DFT results

Task: estimate the LDA result for an atomically thin sheet of SiH (space group No. 164) (layer count 2).
Answer: valence band maximum below the vacuum level 5.24 eV

Task: estimate the PBEsol result for HfTaNbC₃ (space group No. 156).
Answer: D(E) averaged from about 0.2 eV below to about 0.2 eV above EF 0.281 states/eV per atom, GH 220.7 GPa, VRH Young's modulus 532.8 GPa, elastic modulus C11 583.8 GPa, elastic modulus C12 141.2 GPa and elastic modulus C13 182.6 GPa

Task: estimate the vdW-DF result for Ti2VN3 (space group I4/mmm).
Answer: ΔHf -1.71 eV per atom

Task: estimate the PBE result for the point defect Sn_{Ti} (next to 1 C and 5 N) in Hf₂Ti₆CN₇ (space group No. 139) (sublattice concentration 1/12).
Answer: D(E) averaged from about 0.4 eV below to about 0.4 eV above EF 0.403 states/eV per atom

Q: What does MACE-MPA-0 (machine-learned potential) give for KYO2 (space group R-3m)?
A: The volume is 16.6 Å3/atom.

When CaO (Fm-3m) is measured, the electron affinity is 0.8 eV (approximate).
Task: estimate the r2SCAN result for a (110)-oriented surface of B1 calcia (3.4 Å thick film).
Answer: EA 1.17 eV

Task: estimate the EAM (force field) result for the (100) surface of Fe3Ni2 (space group C2/m) (5.7 Å film).
Answer: surface energy γ 1.96 J m-2

Task: estimate the r2SCAN result for ordered Mg₀.₈Cd₀.₂Se (space group No. 8).
Answer: theoretical maximum bandgap in the neighbourhood of the Fermi energy 2.268 eV and theoretical E_LUMO − E_HOMO 2.268 eV

Q: What does HSE03 give for a (100)-oriented surface of In₂GaAs₂Sb (space group No. 44) (6.5 Å thick film)?
A: The valence band maximum below the vacuum level is 5.16 eV.

Q: What does r2SCAN give for the point defect V_{N}× (site 5 of 5) in YSc₂In₂N₅ (space group No. 160) (30-atom cell, chemical potentials of the pure elements) (remark: doubtful)?
A: The formation energy is 3.01 eV.

Task: estimate the PBEsol result for a (010)-oriented surface of CoMnP₂ (space group No. 31) (15.3 Å thick film) (remark: doubtful).
Answer: E_vac − EF 4.93 eV

Q: What does r2SCAN+rVV10 give for Sn₂GeSe₆ (space group No. 162)?
A: The ΔHf is -0.35 eV per atom.

Q: What does r2SCAN+rVV10 give for the point defect Crᵢ× in CrSiTe₃ (chromium silicon tritelluride) (space group No. 148) (30-site supercell)?
A: The cell spin magnetic moment is 24 μ_B and the largest local magnetic moment (spin contribution) is 3.953 μ_B.

Q: What does PBEsol give for a (100)-oriented surface of perovskite yttrium orthochromite (5.5 Å thick film) (remark: not the ground state)?
A: The surface energy γ is 1.56 J m-2.

Task: estimate the PBEsol result for BaSrZr2O6 (space group R3m).
Answer: highest Gamma-point phonon wavenumber of the calculated cell 818.0 cm-1

Q: What does PBEsol give for a (100)-oriented surface of ordered PdGe₀.₅Si₀.₅ (space group No. 31) (6.9 Å thick film)?
A: The mean nearest-neighbor separation is 2.406 Å, the separation of the film's two opposite outermost atomic planes is 5.141 Å and the shortest interatomic distance is 2.339 Å.